luzonite-type Al₀.₂₅Ga₀.₇₅As was studied in MACE-MPA-0 (machine-learned potential), where its energy of mixing from AlAs and GaAs in the F-43m structure equals -1.262 meV/atom.